DFT (r2SCAN) run on Ti3Au in P4/mmm, tetragonal, +1% (001) biaxial strain finished: min. optical phonon freq. at Γ (imag. as negative) = 101.7 cm-1
DFT (PBEsol) run on Sr2Zn2Al in Immm, orthorhombic finished: min. optical phonon freq. at Γ (imag. as negative) = 80.10 cm-1, electron-phonon coupling parameter = 0.541, average distance an electron travels between collisions at room temperature = 4.416 nm